Computed values

According to BLYP, GaTa₂C MAX phase (space group No. 194) ((0001) in-plane biaxial strain of -2%) has a calculated band gap of 0.00 eV.
According to PET-OMAD-S (machine-learned potential), Sc2Ni2S7 (space group Fd-3m) has a volume per atom of 16.9 Å3/atom.
At the rMGGAC level, Cs2AlGaC4O12 (space group P-1) shows an E_onset (α = 10 μm⁻¹) of 6.341 eV, an optical reflectivity at a wavelength of 589 nm of 5.789 %, a refractive index at 589 nm of 1.634, an absorption index k at 589 nm of 0.000, a refractive index at 193 nm of 1.981 and an absorption index k at 193 nm of 0.172.
At the r2SCAN-L level, Al₄Ga₃P₆As (space group No. 160) shows an average electron effective mass of 0.37 m_e.